Computed values

Task: estimate the r2SCAN result for V5Ru2Fe (I4/mmm).
Answer: length of lattice vector a 4.153 Å, c-axis length 11.81 Å, mass density 8.361 g/cm^3, average nearest-neighbor distance ⟨dNN⟩ 2.526 Å and shortest interatomic contact 2.512 Å

Task: estimate the TM result for the (11-20) face of ScTlGeBr6 (P312) (14.0 Å thin film) (remark: doubtful: it includes the strain energy of another functional's geometry).
Answer: γ_surf 0.2 J/m²

Task: estimate the HSE06 result for the (010) face of Ca2Mn2P2N (C2/m) (3.7 Å thin film).
Answer: density of states within about 0.2 eV of the Fermi energy 0.138 states/eV per atom

Task: estimate the r²SCAN+SOC result for Zn substituting for Pt in RhPtSi (F-43m) (1 in 8).
Answer: ΔE_sub 1.0 eV